Crystal, Space group, Case, Method, Remark, Result, experiment
Fe4Ga3Ge, P4/mmm, -, PBEsol, -, volume 12 Å^3/atom, -
K4AgAuP2, C2/m, "neutral K vacancy, 32-atom cell, from the pure elements", PBEsol, -, E_form 1.4 eV, -
alpha-ZrSi(110) slab, Pnma, 6.6 Å thin film, SG4, -, vacuum work function 3.9 eV, -
Hg2MgSe3(100) slab, Imm2, 10.8 Å thin film, LDA, doubtful: it includes the strain energy of another functional's geometry, surface energy γ 0.4 J/m², -
NiPdGe, P4/nmm, "Bi on the Ni site, on 1 of 8 sublattice sites", HSE06, -, mean density of states in a window of roughly ±0.4 eV centred on E_F 0.350 states/eV per atom, -
Al4SeS5, Cm, -, r²SCAN+D3(BJ), -, volume 20 Å^3/atom, -
NiY2As2, P6_3/mmc, "Er on the Y site, on 1 of 12 sublattice sites", PBEsol, -, energy of substitution 0.2 eV, -
NaSeAsS, Cc, "neutral As-site vacancy, 32-atom host supercell, chemical potentials taken from the elemental phases", LDA, doubtful: it includes the strain energy of another functional's geometry, E_form 1.8 eV, -
PdRhScMg, F-43m, -, PET-MAD-S 1.6 (machine-learned potential), -, Voigt–Reuss–Hill shear modulus 42.35 GPa; E_VRH 113.2 GPa; elastic stiffness c11 149.6 GPa; elastic stiffness c12 98.69 GPa; elastic stiffness c44 59.58 GPa; Voigt-Reuss-Hill Poisson ratio ν_VRH 0.337, -
KNa2P, Fm-3m, "(110) surface, 5.1 Å film", r2SCAN, -, surface energy γ 0.3 J/m², -
Pd2TeSe2S, P21, "(100) surface, 12.2 Å film", PBEsol, -, mean nearest-neighbour distance 2.379 Å; vertical distance between the film's topmost and bottommost nuclei 11.03 Å; minimum nearest-neighbour distance 2.237 Å, -
NaIBr3(100) slab, P-1, 11.1 Å thin film, WC, doubtful: it includes the strain energy of another functional's geometry, surface energy γ 0.1 J/m², -
Hg4BeSe5, I-4, -, PET-OMat-S (machine-learned potential), -, Voigt–Reuss–Hill shear modulus 18.33 GPa; E_VRH 48.59 GPa; elastic stiffness c11 65.74 GPa; elastic stiffness c12 33.04 GPa; elastic stiffness c13 39.51 GPa; elastic stiffness c33 62.38 GPa, -
CsCl-type PdYb, -, "neutral Pd on the Yb site, Pd-rich case, periodic cell with 32 atoms", SevenNet-0 (machine-learned potential), -, E_form -1.0 eV, -
Ir4Ba3Ge4, I-42m, "Co on the Ir site, on 1 of 12 sublattice sites", r2SCAN, -, lattice constant a 7.850 Å; lattice constant c 7.850 Å; mean distance between the dopant and its 7 nearest neighbours 2.613 Å; change in average atomic volume -0.561 %, -
Rb2K2LiAgAs2, P-1, -, WC, -, effective mass of electrons 0.24 m0, -
PtCo2Ir, P4/nmm, -, r2SCAN, doubtful: it includes the strain energy of another functional's geometry, E_f 0.0 eV per atom, -
HfCuGa, P-62m, -, PBEsol, -, mean density of states in a window of roughly ±0.4 eV centred on E_F 0.349 states/eV per atom, -
InRhIrTi, I-4m2, "Mg on the In site, on 1 of 8 sublattice sites", LDA, -, mean density of states in a window of roughly ±0.4 eV centred on E_F 0.351 states/eV per atom, -
Sr2Zn2In3Ga3, C2, -, r2SCAN, -, density 6.102 g/cm3; mean nearest-neighbour distance 2.784 Å; lattice constant a 6.402 Å; b-axis length 11.40 Å; lattice constant c 6.410 Å; conventional unit cell angle β 90.33 degrees, -
ZnMgO2, Cmmm, -, LC-ωPBE, -, theoretical widest gap in the density of states around E_F 9.068 eV; theoretical energy gap between occupied and unoccupied states 9.068 eV, "Mg0.5Zn0.5O (alloy): band gap = 4.5 eV (film, metastable solid solution)"
Sc2SbS, R-3m, -, LDA, doubtful: it includes the strain energy of another functional's geometry, E_f -1.5 eV per atom, -
Zr5Ag, P4/mmm, "(101) surface, 6.1 Å film", HSE06, -, theoretical energy band gap 0.0 eV, -
Hf3TaS2Te6, P2/m, -, HSE06+D3(BJ), -, theoretical energy band gap 0.0 eV, -